Computed values

Q: What does r²SCAN give for a neutral silicon-site vacancy in SiTi (space group Pnma) (chemical potentials bounded by the elemental phases or spontaneous vacancy formation, competing compounds not considered) (remark: not checked against measurements)?
A: The Ti-rich formation energy is 1.21 eV and the Si-rich formation energy is 2.82 eV.

Task: estimate the PBEsol on r²SCAN geometries result for diffusion of interstitial lithium in Hf (space group P6_3/mmc) (remark: not checked against measurements).
Answer: solution energy at the highest saddle point, relative to bulk Li 3.08 eV